formula  space group  expt.  method  formation energy [eV per atom]
BaAuAs  No. 194  -  hybrid DFT (HSE06)  -1.03
Zr3Sb  No. 223  -  DFT (PBE)  -0.42
HfZrCo6B4  No. 191  -  DFT (r2SCAN)  -0.48
OsPS  P21/c  -  DFT (r2SCAN)  -0.64
dichlorine hexaoxide ((ClO2)ClO4)  No. 9  -  r²SCAN+D4  0.13
LuAgMo2O8  I-4  -  r²SCANh  -2.29
Ca5Mn3O8  No. 22  -  r²SCAN+U  -2.77
diiron trioxide (Fe2O3)  No. 148  Fe2O3 (hematite, R-3c): formation enthalpy = -822.54 kJ/mol (298 K)  r²SCAN+U  -1.62
Rb2CuAgC4  No. 139  -  DFT (r2SCAN)  0.28
Li3Co5O10  No. 12  -  r²SCAN+U  -1.43
C3Sb  No. 164  -  r²SCAN+rVV10  0.04
SmCuS2  P21/c  -  r²SCAN+rVV10  -1.64
K3HoS3  No. 12  -  DFT (r2SCAN)  -1.70
SrCaSn2N4  No. 166  -  r²SCAN+rVV10  -0.60
La2Cr2O3S2  No. 139  -  DFT (r2SCAN)  -2.52
monoclinic palladium diselenide  -  -  r²SCAN+rVV10  -0.33
nitrate of potash (KNO3)  No. 59  KNO3 (rhomb): formation enthalpy = -494.5 kJ/mol (298 K)  DFT (PBE)  -0.98
Tm4MgS7  Cm  -  DFT (r2SCAN)  -2.26
BaInO2Cl  No. 99  -  r²SCAN+rVV10  -2.27
Ti7F27  No. 148  -  r²SCAN+U  -3.59
Rh2Sb  No. 62  -  DFT (PBE)  -0.33
Ca2Pt  No. 205  -  DFT (PBE)  -0.71
CoRh2Pt2  No. 139  -  DFT (r2SCAN)  -0.07
GaSeBr  No. 58  -  r²SCAN+rVV10  -0.82